Simulation summary

A F-on-H substitution (F(H)) (14-fold site) in La2H5 (space group I41/amd) (5% F doping) was studied in GGA-PBEsol, where its a-axis lattice constant equals 5.512 Å, its unit cell dimension c equals 11.26 Å, its average of the 14 shortest interatomic distances from the doping site equals 2.621 Å and its change in average atomic volume equals 0.234 %.
A (10-10) film of zirconium nitride (roughly 8 angstroms thick) was studied in GGA-PBE, where its a-axis lattice constant equals 3.193 Å, its lattice constant b equals 5.493 Å, its mean nearest-neighbour distance equals 2.243 Å and its out-of-plane distance between the outermost atoms equals 6.915 Å.
silver (space group Cmcm) was studied in GGA-PBEsol, where its a-axis lattice constant equals 2.845 Å, its lattice constant b equals 4.964 Å, its unit cell dimension c equals 4.717 Å, its mass per unit volume equals 10.75 g/cm3, its mean nearest-neighbour distance equals 2.845 Å and its mean separation ⟨d⟩ between silver and its 12 closest neighbors equals 2.867 Å. Experiment gives Ag (cubic close-packed, Fm-3m) a density of 10.5 g/cm³.
Within GGA-PBE, A15 Mo3Al (space group Pm-3n) is found to have an a-axis lattice constant of 4.968 Å. In the lab, it shows a = 4.95 Å (A15).
Bi substituting for Te in WHfS2Te2 (space group P-6m2) (1 in 8) was studied in PBE+D3(BJ), where its a-axis lattice constant equals 3.269 Å, its unit cell dimension c equals 13.91 Å, its average of the 12 shortest interatomic distances from the doping site equals 3.303 Å and its change in average atomic volume equals 0.844 %.
Ti3PbO8 (space group Cmmm) was studied in GGA-PBEsol, where its a-axis lattice constant equals 6.620 Å, its lattice constant b equals 6.627 Å and its unit cell dimension c equals 6.135 Å.
Within PBE+D3(BJ), TaSeS (space group R3m) is found to have an a-axis lattice constant of 3.379 Å, a unit cell dimension c of 36.05 Å, a mass per unit volume of 8.162 g/cm3, a mean nearest-neighbour distance of 2.509 Å and an average interlayer distance d of 6.009 Å.
Within GGA-PBEsol, AuAgTe (space group Cmcm) is found to have an a-axis lattice constant of 4.403 Å, a lattice constant b of 8.592 Å, a unit cell dimension c of 7.787 Å, a mass per unit volume of 9.750 g/cm3, a mean nearest-neighbour distance of 2.693 Å and a shortest interatomic distance of 2.689 Å.
Within PBE+D3(BJ), Al2ZnSiO6 (space group P-3m1) is found to have an a-axis lattice constant of 2.912 Å and a unit cell dimension c of 14.02 Å.
Within LDA, Pt3Li3ZnSn (space group Pmm2) is found to have an a-axis lattice constant of 4.347 Å, a lattice constant b of 5.565 Å, a unit cell dimension c of 4.754 Å, a mass per unit volume of 11.41 g/cm3, a mean nearest-neighbour distance of 2.643 Å and a mean separation ⟨d⟩ between tin and its 12 closest neighbors of 2.738 Å.
GaAlN2 (space group P4/mmm) (under +0.8% of biaxial strain in the (001) plane) was studied in GGA-PBEsol, where its a-axis lattice constant equals 2.951 Å and its unit cell dimension c equals 4.114 Å.
Within PBE+D3(BJ), an I-on-Te substitution (I(Te)) (next to 3 Bi and 3 Y) in BiYTe3 (space group R3m) (+0.8% equibiaxial strain parallel to (0001), I doping level 8.33%) is found to have an a-axis lattice constant of 4.358 Å, a unit cell dimension c of 30.73 Å, an average of the 6 shortest interatomic distances from the doping site of 3.361 Å and a change in average atomic volume of 0.664 %.
A Si-on-Al substitution (Si(Al)) (site 3 of 3) in Al3GaO6 (space group R3) (1 in every 12 substituted) was studied in LDA, where its a-axis lattice constant equals 4.814 Å, its unit cell dimension c equals 13.05 Å, its average of the 6 shortest interatomic distances from the doping site equals 1.816 Å and its change in average atomic volume equals 1.073 %.
Within GGA-PBEsol, C substituting for N in Ba2ZnN2 (space group Immm) (under -1% of biaxial strain in the (100) plane, 10% C) is found to have an a-axis lattice constant of 4.082 Å, a lattice constant b of 4.176 Å, a unit cell dimension c of 12.69 Å, a ⟨dNN⟩ at the dopant site of 1.843 Å and a change in average atomic volume of 0.099 %.
In substituting for Si (10-fold site) in TiTaGe2Si2 (space group C2) (25% In) was studied in r²SCAN, where its a-axis lattice constant equals 5.024 Å, its lattice constant b equals 8.631 Å, its unit cell dimension c equals 5.075 Å, its average of the 10 shortest interatomic distances from the doping site equals 2.853 Å and its change in average atomic volume equals 5.590 %.
Within GGA-PBEsol, In2NP (space group R3m) is found to have an a-axis lattice constant of 3.818 Å, a unit cell dimension c of 19.15 Å, a mass per unit volume of 5.658 g/cm3, a mean nearest-neighbour distance of 2.267 Å and a shortest interatomic distance of 2.163 Å.
GaInTe2 (space group R-3m) was studied in r²SCAN, where its a-axis lattice constant equals 4.312 Å and its unit cell dimension c equals 20.73 Å.
Within GGA-PBEsol, a sheet of GST124 is found to have an a-axis lattice constant of 4.190 Å and an out-of-plane distance between the outermost atoms of 10.91 Å.
Al3N2P (space group P3m1) was studied in r²SCAN, where its a-axis lattice constant equals 3.333 Å and its unit cell dimension c equals 16.50 Å.
A Nb-on-Ta substitution (Nb(Ta)) (site 2 of 2) in Ta2LiKO6 (space group R3) (1 in every 8 substituted) was studied in GGA-PBE, where its a-axis lattice constant equals 5.634 Å, its unit cell dimension c equals 14.10 Å, its average of the 6 shortest interatomic distances from the doping site equals 2.008 Å and its change in average atomic volume equals 0.067 %.
Within r²SCAN, AlInO3 (space group R3c) is found to have an a-axis lattice constant of 5.145 Å, a unit cell dimension c of 13.32 Å, a mass per unit volume of 6.194 g/cm3, a mean nearest-neighbour distance of 1.930 Å and a mean separation ⟨d⟩ between indium and its 6 closest neighbors of 2.195 Å.
Within r²SCAN, Be4MgSSe4 (space group Imm2) is found to have an a-axis lattice constant of 3.684 Å, a lattice constant b of 3.702 Å and a unit cell dimension c of 26.70 Å.
A Mg-on-Co substitution (Mg(Co)) in 2H-silver cobalt oxide (space group P63/mmc) (1 in every 8 substituted) was studied in GGA-PBEsol, where its a-axis lattice constant equals 2.864 Å, its unit cell dimension c equals 12.18 Å, its average of the 6 shortest interatomic distances from the doping site equals 2.006 Å and its change in average atomic volume equals 1.142 %.
Si3Sn (space group P-4m2) (with +1.6% equibiaxial strain applied parallel to (001)) was studied in GGA-PBE, where its a-axis lattice constant equals 4.128 Å and its unit cell dimension c equals 5.720 Å.